DFT results

r²SCAN run on C1 (CaF2-type) NiSi2 with Cl substituted on Ni sites at the Σ11 (113)[1-10] symmetric tilt grain boundary, solute on the Ni site 0.5 Å away from the interface plane, boundary area of 0.72 nm² per solute atom (remark: not checked against measurements; the solute relaxes over 1 Å off that site) finished: segregation energy E_seg (zero: solute substituting in bulk NiSi2, negative: bound) = -2.61 eV